DFT results

hydroxylated α-Al2O3(0001) surface bearing 15.3 bridging OH per nm², reaction O-H* + O-W(NtBu)2(NMe2)* → (O)2W(NtBu)2* + HNMe2 (later ligand exchange; following O-H* + W(NtBu)2(NMe2)2 → O-W(NtBu)2(NMe2)* + HNMe2; the grafted W is bonded to one O and two OH of the surface), 1.37 nm² supercell | r2SCAN+rVV10 (remark: other bonds change too) | highest occupied level of the slab (after the step, with any gaseous product gone, relative to vacuum): -4.62 eV | lowest unoccupied level of the slab (after the step, with any gaseous product gone, relative to vacuum): -2.05 eV | change in the cell's outward dipole (after the step, with any gaseous product gone, from the surface before the step): -0.01 e Å